{"formula": "adlayer of atomic Si on Si-terminated ZrSi2(021) (axes c < a < b)", "case": "cell cross-section 0.92 nm^2", "xc": "rev-vdW-DF2", "remark": "not checked against measurements", "mean formation energy per adsorbate (1.1 per nm², against SiH4(g) and H2(g)) [eV]": -0.44, "mean formation energy per adsorbate (6.6 per nm², against SiH4(g) and H2(g)) [eV]": -0.42, "mean formation energy per adsorbate (10.9 per nm², against SiH4(g) and H2(g)) [eV]": -0.27, "mean formation energy per adsorbate (15.3 per nm², against SiH4(g) and H2(g)) [eV]": -0.20, "mean formation energy per adsorbate (16.4 per nm², against SiH4(g) and H2(g)) [eV]": -0.21, "mean formation energy per adsorbate (17.5 per nm², against SiH4(g) and H2(g)) [eV]": -0.08}
{"formula": "an adlayer of CH on Si-terminated C49-TiSi2(021) (axes a < c < b)", "case": "1.36 nm² cell", "xc": "rev-vdW-DF2", "remark": "not checked against measurements; the surface itself rearranges", "mean formation energy per adsorbate (9.6 per nm², against CH4(g) and H2(g)) [eV]": 1.38, "mean formation energy per adsorbate (11.1 per nm², against CH4(g) and H2(g)) [eV]": 1.46, "mean formation energy per adsorbate (11.8 per nm², against CH4(g) and H2(g)) [eV]": 1.53}
{"formula": "OH* on Mo(110)", "case": "cell cross-section 1.12 nm^2", "xc": "optB88-vdW//rev-vdW-DF2", "remark": "at best metastable in rev-vdW-DF2", "mean formation energy per adsorbate (15.2 per nm², against H2O(g) and H2(g)) [eV]": -1.13}
{"formula": "atomic chlorine adsorbed as a layer on Rh(111)", "case": "cell cross-section 1.01 nm^2", "xc": "RPBE//rev-vdW-DF2", "mean formation energy per adsorbate (8.9 per nm², against Cl2(g)) [eV]": -1.20, "mean formation energy per adsorbate (10.9 per nm², against Cl2(g)) [eV]": -0.87, "mean formation energy per adsorbate (11.9 per nm², against Cl2(g)) [eV]": -0.75}
{"formula": "adlayer of tmm on Ru(10-15)", "case": "1.35 nm² cell, tmm: trimethylenemethane", "xc": "optB88-vdW//rev-vdW-DF2", "mean formation energy per adsorbate (0.7 per nm², against CH4(g) and H2(g)) [eV]": 1.92, "mean formation energy per adsorbate (1.5 per nm², against CH4(g) and H2(g)) [eV]": 1.99, "mean formation energy per adsorbate (3.0 per nm², against CH4(g) and H2(g)) [eV]": 2.20, "mean formation energy per adsorbate (3.7 per nm², against CH4(g) and H2(g)) [eV]": 2.62}
{"formula": "an adlayer of OH on Al/Ni-terminated NiAl(110)", "case": "0.94 nm² cell", "xc": "r²SCAN+rVV10//rev-vdW-DF2", "remark": "not checked against measurements", "mean formation energy per adsorbate (1.1 per nm², against H2O(g) and H2(g)) [eV]": -0.81}
{"formula": "an adlayer of EtCp on Si-terminated CoSi2(111)", "case": "1.12 nm² cell", "xc": "rev-vdW-DF2", "remark": "not checked against measurements; the surface itself rearranges; the thin slab's top layer has slid", "mean formation energy per adsorbate (4.5 per nm², against CH4(g) and H2(g)) [eV]": 6.81}
{"formula": "OH overlayer on NiSi(010) (mixed Ni/Si termination, b < a < c)", "case": "cell cross-section 1.16 nm^2", "xc": "r²SCAN+rVV10//rev-vdW-DF2", "remark": "not checked against measurements; the surface itself rearranges; may be far too high, as forms that rebuild the surface were set aside", "mean formation energy per adsorbate (13.9 per nm², against H2O(g) and H2(g)) [eV]": -1.00}
{"formula": "an adlayer of SiH3 on Si-terminated hexagonal MoSi2(10-11)", "case": "1.07 nm² cell", "xc": "RPBE//rev-vdW-DF2", "remark": "not checked against measurements; the surface itself rearranges; at best metastable in rev-vdW-DF2", "mean formation energy per adsorbate (7.5 per nm², against SiH4(g) and H2(g)) [eV]": 0.28, "mean formation energy per adsorbate (8.4 per nm², against SiH4(g) and H2(g)) [eV]": 0.35}
{"formula": "an adlayer of atomic I on Si/Ti-terminated Ti5Si3(0001)", "case": "1.44 nm² cell", "xc": "optB88-vdW//rev-vdW-DF2", "remark": "not checked against measurements", "mean formation energy per adsorbate (2.1 per nm², against I2(g)) [eV]": -2.94}
{"formula": "Si-terminated RhSi(011) surface (MnP type, axes b < a < c) with adsorbed O atoms", "case": "cell cross-section 1.58 nm^2", "xc": "rev-vdW-DF2", "remark": "not checked against measurements; the surface itself rearranges; lies above a mixture of thinner and denser layers in rev-vdW-DF2; may be far too high, as forms that rebuild the surface were set aside", "mean formation energy per adsorbate (13.3 per nm², against O2(g)) [eV]": -2.45}
{"formula": "an adlayer of CN on Al-terminated Al3Ta(110)", "case": "1.4 nm² cell", "xc": "optB88-vdW//rev-vdW-DF2", "remark": "not checked against measurements; the surface itself rearranges; lies above a mixture of thinner and denser layers in rev-vdW-DF2", "mean formation energy per adsorbate (2.9 per nm², against CH4(g), NH3(g) and H2(g)) [eV]": 1.97}
{"formula": "an adlayer of atomic F on Ni-terminated δ-Ni2Si(100) (axes b < a < c)", "case": "1.05 nm² cell", "xc": "RPBE//rev-vdW-DF2", "remark": "not checked against measurements", "mean formation energy per adsorbate (1.0 per nm², against F2(g)) [eV]": -3.28, "mean formation energy per adsorbate (3.8 per nm², against F2(g)) [eV]": -3.24}
{"formula": "CH3C* on W(110)", "case": "cell cross-section 1.14 nm^2", "xc": "r²SCAN+rVV10//rev-vdW-DF2", "remark": "the surface itself rearranges; a forced packing, past saturation", "mean formation energy per adsorbate (14.1 per nm², against CH4(g) and H2(g)) [eV]": 2.83}
{"formula": "F adatom overlayer on Al/Co-terminated CoAl(110)", "case": "cell cross-section 0.91 nm^2", "xc": "RPBE//rev-vdW-DF2", "remark": "not checked against measurements; lies above a mixture of thinner and denser layers in rev-vdW-DF2", "mean formation energy per adsorbate (6.6 per nm², against F2(g)) [eV]": -3.31}
{"formula": "SiF* on Ir(111)", "case": "cell cross-section 1.03 nm^2", "xc": "RPBE//rev-vdW-DF2", "remark": "the surface itself rearranges; at best metastable in rev-vdW-DF2; lies above a mixture of thinner and denser layers in rev-vdW-DF2", "mean formation energy per adsorbate (14.5 per nm², against HF(g), SiH4(g) and H2(g)) [eV]": -1.20}